Within GGA-PBEsol, monoclinic V3Co2 (C2/c) is found to have a density of states within about 0.4 eV of the Fermi level of 1.297 states/eV per atom.
Within LDA, triclinic C4N5Se3 (P-1) (+1% biaxial strain parallel to (001)) (remark: doubtful: the average over energy may be far from the value at the Fermi level itself, and can even change the other way) is found to have a density of states within about 0.4 eV of the Fermi level of 0.195 states/eV per atom.
Within GGA-PBEsol, IrRh5Al8 (P2/m) (-0.75% biaxial strain in the (001) plane) is found to have a density of states within about 0.4 eV of the Fermi level of 0.421 states/eV per atom, an energy relative to the unstrained cell of 1.555 meV/atom and a mean in-plane stress, positive in tension of -2.259 GPa.
monoclinic AgIn8Bi2 (C2/m) (-1.2% biaxial strain parallel to (100)) was studied in r²SCAN, where its density of states within about 0.4 eV of the Fermi level equals 0.427 states/eV per atom.
trigonal NbMo2Si3C6 (P3m1) was studied in N12-SX, where its density of states within about 0.4 eV of the Fermi level equals 0.264 states/eV per atom.
Within optB86b-vdW, ZrRhP (Pnma) is found to have a density of states within about 0.4 eV of the Fermi level of 0.274 states/eV per atom.
Within HSE, W2TiVO8 (Cmmm) (remark: not the ground state) is found to have a density of states within about 0.4 eV of the Fermi level of 0.128 states/eV per atom, a spin polarisation near the Fermi level of 10.07 % and a largest spin moment on one atom of 1.614 μB.
Within r²SCAN+SOC, orthorhombic LaPdZn (Pnma) (+2% uniaxial deformation along [001], cell otherwise fixed) is found to have a density of states within about 0.4 eV of the Fermi level of 0.627 states/eV per atom.
Within HSE, Pd4Co4Si3Ge (Pm) is found to have a density of states within about 0.4 eV of the Fermi level of 0.232 states/eV per atom, a spin polarisation near the Fermi level of 6.91 % and a largest spin moment on one atom of 1.769 μB.
Within HSE, orthorhombic NbRu6Si5 (Cmmm) is found to have a density of states within about 0.4 eV of the Fermi level of 0.391 states/eV per atom.
orthorhombic TaPt6Pb (Amm2) (-1% biaxial strain parallel to (100)) was studied in GGA-PBEsol, where its density of states within about 0.4 eV of the Fermi level equals 0.524 states/eV per atom, its energy relative to the unstrained cell equals 2.767 meV/atom and its mean in-plane stress, positive in tension equals -2.795 GPa.
monoclinic CoCuNi4Al8 (P2/m) was studied in r²SCAN, where its density of states within about 0.4 eV of the Fermi level equals 0.308 states/eV per atom.